Calculated properties

O-covered Ru–Ti–Ru(0001) surface under a strain of +8% by PET-MAD (a learned potential) => O adsorption energy at 1/4 ML -4.46 eV, O adsorption energy from 1/4 to 1/2 ML -3.68 eV, O adsorption energy from 1/2 to 1 ML -2.82 eV, upright O vibration at 1/4 ML 367 cm⁻¹
oxygen on the (111) face of palladium subjected to -2.7% strain by the mean of r²SCAN and BEEF-vdW => O adsorption energy at 1/4 ML -1.20 eV, change in work function at 1/4 ML 0.55 eV, energy of swapping the top two layers under oxygen 0.00 eV/atom
O-covered Mo–Ta–Mo(110) surface under a strain of +6% by PET-MAD (a learned potential) => O adsorption energy at 1/4 ML -5.28 eV, O adsorption energy from 1/4 to 1/2 ML -4.89 eV, O adsorption energy from 1/2 to 1 ML -4.34 eV, upright O vibration at 1/4 ML 413 cm⁻¹
oxygen on the (111) face of lead subjected to +4% strain by r²SCAN (VASP, free layers: 2, k points: 12, layers: 4, spin orbit: False) => O adsorption energy at 1/4 ML -1.71 eV, O adsorption energy from 1/4 to 1/2 ML -1.77 eV, O adsorption energy from 1/2 to 1 ML -1.68 eV, upright O vibration at 1/4 ML 250 cm⁻¹
oxygen on the (110) face of molybdenum by HSE06 (VASP) => O adsorption energy at 1/4 ML -4.19 eV, O adsorption energy from 1/4 to 1/2 ML -4.00 eV, O adsorption energy from 1/2 to 1 ML -3.34 eV, change in work function at 1/4 ML 0.14 eV
oxygen on the (111) face of platinum subjected to -3.5% strain by PET-MAD (a learned potential) => O adsorption energy at 1/4 ML -1.83 eV, O adsorption energy from 1/4 to 1/2 ML -0.868 eV, O adsorption energy from 1/2 to 1 ML 0.531 eV, upright O vibration at 1/4 ML 495 cm⁻¹
oxygen on the (110) face of niobium subjected to +5% strain by BEEF-vdW (Quantum ESPRESSO, free layers: 2, layers: 4) => O adsorption energy at 1/4 ML -4.87 eV, change in work function at 1/4 ML -0.07 eV
oxygen chemisorbed on a one-atom-thick technetium overlayer on titanium on the (0001) face of ruthenium by PET-MAD (a learned potential) => O adsorption energy at 1/4 ML -4.66 eV, O adsorption energy from 1/4 to 1/2 ML -4.02 eV, O adsorption energy from 1/2 to 1 ML -3.93 eV, upright O vibration at 1/4 ML 540 cm⁻¹
monolayer W/Au(111) surface with adsorbed oxygen by PET-MAD (a learned potential) => O adsorption energy at 1/4 ML -5.70 eV, O adsorption energy from 1/4 to 1/2 ML -5.80 eV, O adsorption energy from 1/2 to 1 ML -4.84 eV, upright O vibration at 1/4 ML 448 cm⁻¹
oxygen on Hf(0001) at +1.5% strain by the mean of r²SCAN and BEEF-vdW => O adsorption energy at 1/4 ML -6.28 eV, upright O vibration at 1/4 ML 426 cm⁻¹, energy of swapping the top two layers under oxygen 0.00 eV/atom
oxygen on a monolayer of Al on Re(0001) by r²SCAN (our DFT code, four layers) => O adsorption energy at 1/4 ML -4.70 eV, O adsorption energy from 1/4 to 1/2 ML -4.42 eV, O adsorption energy from 1/2 to 1 ML -4.94 eV
oxygen on the (111) face of aluminum subjected to -4.5% strain by r²SCAN (VASP, free layers: 3, k points: 12, layers: 7) => O adsorption energy at 1/4 ML -4.43 eV, O adsorption energy from 1/4 to 1/2 ML -4.60 eV, change in work function at 1/4 ML 0.13 eV, upright O vibration at 1/4 ML 445 cm⁻¹
oxygen on Ni(111) by BEEF-vdW (VASP) => O adsorption energy at 1/4 ML -2.18 eV, O adsorption energy from 1/4 to 1/2 ML -1.14 eV, change in work function at 1/4 ML 0.85 eV
oxygen on Ir(111) by BEEF-vdW (VASP, free layers: 2, layers: 4) => O adsorption energy at 1/4 ML -1.50 eV, upright O vibration at 1/4 ML 464 cm⁻¹
O-covered Cu–Ir–Cu(111) surface under a strain of +6% by PET-MAD (a learned potential) => O adsorption energy at 1/4 ML -2.97 eV, O adsorption energy from 1/4 to 1/2 ML -1.81 eV, O adsorption energy from 1/2 to 1 ML -0.413 eV, upright O vibration at 1/4 ML 458 cm⁻¹
O_ads on Co/Pd(111) capped with one monolayer of Re (strain = -4.9%) by r²SCAN (our DFT code) => O adsorption energy at 1/4 ML -3.23 eV, O adsorption energy from 1/4 to 1/2 ML -3.24 eV, O adsorption energy from 1/2 to 1 ML -2.99 eV, upright O vibration at 1/4 ML 575 cm⁻¹
oxygen on a monolayer of Co on Ni on Co(0001) at +1% strain by the mean of r²SCAN and BEEF-vdW => O adsorption energy at 1/4 ML -2.77 eV, O adsorption energy from 1/4 to 1/2 ML -1.75 eV, change in work function at 1/4 ML 0.49 eV, upright O vibration at 1/4 ML 477 cm⁻¹, energy of swapping the top two layers under oxygen 0.11 eV/atom
oxygen on +1%-strained Ti_ML/Pt(111) by r²SCAN (our DFT code, free layers: 2, layers: 4, spin orbit: False) => O adsorption energy at 1/4 ML -6.95 eV, change in work function at 1/4 ML 0.04 eV